Calculated properties

Calculations on rhombohedral Sn<sub>2</sub>Rb<sub>2</sub>O<sub>3</sub> (space group R-3m) with GLLB-SC yield a calculated bandgap of 2.34 eV.